the reaction HfHCpCl2* → HfHCpCl* + Cl* on Hf/N-terminated HfN(100); optB88-vdW//rev-vdW-DF2 (remark: this method puts whole depositions too far uphill); ΔE_rxn (species adsorbed separately): 0.15 eV
a-C:H (36 at.% H, C96H54), reaction C=C + HCl → C(Cl)-CH of one molecule with one C=C bond, average of 3 typical bonds; r²SCAN on r²SCAN+rVV10 geometries (remark: the same calculation in r2SCAN+rVV10 missed its lab check on reaction energies; the glass is a bond-switching model); net reaction energy E_rxn (reference: molecule in vacuum and empty glass matrix, negative values favorable): 1.46 eV
reaction Zr(N(CH3)2)2(Cp)* → Zr(N(CH3)2)2* + (Cp)* on Al-terminated D023-ZrAl3(110); RPBE//rev-vdW-DF2 (remark: this method puts whole depositions too far uphill); ΔE_rxn (species adsorbed separately): 0.53 eV
decomposition of adsorbed SiH3N(C(CH3)(NCH(CH3)2))(CH(CH3)2) to adsorbed SiH2N(C(CH3)(NCH(CH3)2))(CH(CH3)2) and adsorbed H on Cu(111); RPBE//rev-vdW-DF2 (remark: not checked against measurements; a lower, chelated state may have been missed); ΔE_rxn (species adsorbed separately): -0.76 eV
the reaction CH3OH* → CH2OH* + H* on Ru(0001) precovered with 11.8 O per nm², 1.02 nm² cell; rev-vdW-DF2 (remark: not checked against measurements); ΔE_rxn (species adsorbed separately): 0.65 eV
the reaction Al(CH3)2ClF* → Al(CH3)2Cl* + F* on Al/Ru-terminated RuAl(110); RPBE//rev-vdW-DF2 (remark: this method puts whole depositions too far uphill; an adsorbate has partly split); ΔE_rxn (species adsorbed separately): 0.07 eV
dimer-reconstructed Si(100)-(2×1) surface with each dimer atom capped by one F, etch step (*Si)2(*SiF)SiF + Br(g) → (*Si)2SiBrF + *SiF• (Br• breaking the Si-Si dimer bond), surface unit cell of 1.18 nm²; RPBE//r²SCAN+rVV10 (remark: not checked against measurements; without the halogen atom's spin-orbit coupling); reaction energy relative to the separated reactants: -1.10 eV
decomposition of surface-bound SiHF2 to surface-bound SiHF and F on Si-terminated ZrSi2(021) (c < a < b); rev-vdW-DF2 (remark: not checked against measurements); ΔE_rxn (species adsorbed separately): 0.01 eV